Simulation summary

Calculations on huntite-type B4Ga3NdO12 (temperature: 300, mass of: B, mass: 2.0) with Boltzmann equation in r2SCAN, with B's mass set to 2 yield a share of the lattice thermal conductivity that is tunnelling between modes at 300 K by the Boltzmann equation in r2SCAN, with one element's mass changed of 9.63 %, a share of the heat-carrying phonons' scattering that is by four-phonon collisions at 300 K by the Boltzmann equation in r2SCAN, with one element's mass changed of 19.3 %, a free path beyond which half of the heat is carried at 300 K by the Boltzmann equation in r2SCAN, with one element's mass changed of 13.5 nm, a lattice thermal conductivity along a at 300 K by the Boltzmann equation in r2SCAN, with one element's mass changed of 4.71 W/(m K), a lattice thermal conductivity along b at 300 K by the Boltzmann equation in r2SCAN, with one element's mass changed of 4.71 W/(m K) and a lattice thermal conductivity along c at 300 K by the Boltzmann equation in r2SCAN, with one element's mass changed of 5.66 W/(m K).

Calculations on AsInSe in Pnma (temperature: 300, mass of: Se, mass: 240.0) with Boltzmann equation in r2SCAN+rVV10, with Se's mass set to 240 yield a share of the lattice thermal conductivity that is tunnelling between modes at 300 K by the Boltzmann equation in r2SCAN, with one element's mass changed of 1.05 %, a share of the heat-carrying phonons' scattering that is by four-phonon collisions at 300 K by the Boltzmann equation in r2SCAN, with one element's mass changed of 11.8 %, a free path beyond which half of the heat is carried at 300 K by the Boltzmann equation in r2SCAN, with one element's mass changed of 47.5 nm, a lattice thermal conductivity along a at 300 K by the Boltzmann equation in r2SCAN, with one element's mass changed of 3.30 W/(m K), a lattice thermal conductivity along b at 300 K by the Boltzmann equation in r2SCAN, with one element's mass changed of 9.18 W/(m K) and a lattice thermal conductivity along c at 300 K by the Boltzmann equation in r2SCAN, with one element's mass changed of 0.93 W/(m K).